DFT results

compound  case  method  remark  upper cutoff frequency for 50% of the cumulative phonon thermal conductivity [THz]  phonon mean free path ℓ at which the normalised accumulated κ is 50% [nm]
4H-silicon carbide  point defect Pd_Si, polytype 4H, site Si_h, q = +2, N_def = 1E20 cm^-3, T = 300 K, BTE-RTA, carrier scattering excluded  HSE06 (partly with r²SCAN force constants) + T-matrix and Boltzmann transport  the same calculation in r2SCAN missed its lab check on dopants that give free carriers; the defect's scattering is probably a little low; from a small supercell, whose images affect the defect strongly  2.6  1200